Within r²SCAN, hexagonal close-packed Ru is found to have a density of states within about 0.2 eV of the Fermi energy of 0.786 states/eV per atom, a mean carrier speed at the Fermi energy of 6.680 10⁵ m/s, a polycrystalline shear modulus in the Voigt-Reuss-Hill approximation of 212.4 GPa, a Young's modulus (Voigt–Reuss–Hill average) of 527.3 GPa, a single-crystal elastic constant C11 of 613.4 GPa and a single-crystal elastic constant C12 of 192.6 GPa. When Ru (P63/mmc) is measured, the shear modulus is 173 GPa (hcp), the Young's modulus is 414 GPa (static), the C11 is 576.3 GPa (hexagonal, single crystal, 293 K, ultrasonic) and the C12 is 188 GPa (hexagonal, single crystal, 298 K).
Within revPBE, Sn<sub>4</sub>C<sub>3</sub>Ge (P3m1) (ε<sub>biax</sub> = -3.6% in the (11-20) plane) is found to have a density of states within about 0.2 eV of the Fermi energy of 0.167 states/eV per atom.
Within revPBE, HfMoSe₅ (I4mm, No. 107) (at 1 GPa) is found to have a density of states within about 0.2 eV of the Fermi energy of 0.612 states/eV per atom.
Within rSCAN, ScTaV<sub>2</sub>Re<sub>2</sub> (Imm2) (at 12 GPa) is found to have a density of states within about 0.2 eV of the Fermi energy of 0.388 states/eV per atom.
PbIrPAs (P3m1) was studied in GGA-PBEsol, where its density of states within about 0.2 eV of the Fermi energy equals 0.470 states/eV per atom and its mean carrier speed at the Fermi energy equals 6.050 10⁵ m/s.
Within GGA-PBEsol, A15 V<sub>3</sub>Ga is found to have a density of states within about 0.2 eV of the Fermi energy of 1.917 states/eV per atom, an electron spin polarization in an energy window around E<sub>F</sub> of -0.76 % and a largest on-site spin moment of 0.043 Bohr magnetons.
AuPAsI (Pmm2) was studied in PBEsol+SOC, where its density of states within about 0.2 eV of the Fermi energy equals 0.472 states/eV per atom and its mean carrier speed at the Fermi energy equals 7.098 10⁵ m/s.
Within GGA-PBEsol, RuAl (P-6m2) is found to have a density of states within about 0.2 eV of the Fermi energy of 0.554 states/eV per atom and a mean carrier speed at the Fermi energy of 6.026 10⁵ m/s.
YCu<sub>2</sub>Lu (Fm-3m) was studied in PBE+U, where its density of states within about 0.2 eV of the Fermi energy equals 0.535 states/eV per atom and its mean carrier speed at the Fermi energy equals 5.201 10⁵ m/s.
Within GGA-PBE, Au<sub>3</sub>In<sub>3</sub>N<sub>2</sub>P<sub>2</sub> (P4mm) is found to have a density of states within about 0.2 eV of the Fermi energy of 0.382 states/eV per atom.
VTi<sub>3</sub>Si<sub>4</sub> (Pmmm) was studied in GGA-PBEsol, where its density of states within about 0.2 eV of the Fermi energy equals 0.629 states/eV per atom.
BiNbTe4 (P-6m2) was studied in r²SCAN, where its density of states within about 0.2 eV of the Fermi energy equals 0.835 states/eV per atom.